crystal  symmetry  case  functional  remark  result
2H-WSe2  P6_3/mmc  Mo_i defect  r2SCAN+rVV10 with HSE06 band edges  a lower state may be missing; less sure for a partly filled d or f shell; a charge may not be stable  (3+/2+) defect level above the top of the valence band 0.12 eV; (3+/2+) defect level below the bottom of the conduction band 1.38 eV
H transfer to the surface (Si3H8* → SiH3SiHSiH3* + H*) on the Si-terminated NbSi2(10-12) slab with a preadsorbed F layer of 16.3 atoms nm⁻²  -  1.53 nm² cell  RPBE//rev-vdW-DF2  the surface itself rearranges; the layer rearranges into a lower form than its reference; it may split as it lands; the layer has a lower arrangement that the search missed; counts from the reactant's rearranged layer; may include a further rebuilding of the surface; the reactant is unbound in this method, so this means little  transition-state energy relative to the adsorbed reactant 1.36 eV
amorphous indium-zinc oxide (2:1 In:Zn)  -  O atom (bonded to 2 In and 1 Zn; 3.26 Å from the defect) at an O vacancy with one H 2.5 Å away (charge -1; as H on metal; the missing O was bonded to 4 In; the metals nearest to the vacant site are In at 1.6 Å, In at 1.9 Å, In at 2.4 Å, In at 2.6 Å and Zn at 3.6 Å)  DFT (r2SCAN)  not checked against measurements; a learned potential made the glass; it may ionize in a larger cell; metals trap two of the electrons, and in HSE06 such forms are almost never as stable as charge +1; without the cell's charged background, about 0.2 eV higher per unit of positive charge; with the core hole its sign may differ  initial-state chemical shift of the O 1s binding energy from its mean in the defect-free film 0.30 eV; O 1s BE shift (initial state only, same atom, defective minus pristine) 0.27 eV
α-cristobalite SiO2(101) surface with 4.9 single silanol groups per nm²  -  band of the rock of CH3 bonded to Al (mixed with the motion of the slab's own bonds; antisymmetric Al-O stretch of O bonded to two Al and C; the lower in wavenumber of 2 such; 6 modes per cell) at the reacting site after the step O-SiMe3* + [AlMe2(OiPr)]2 → O-Al2Me3(OiPr)2* + SiMe4 (earlier: SiMe3(NMe2) binds at O-H and loses NMe2 as HNMe2), 1.6 nm² cell  rev-vdW-DF2  not checked against measurements; the product may have lower forms; less sure, as it couples to atoms that were held  IIR per cell (E ⊥ surface) 21 km/mol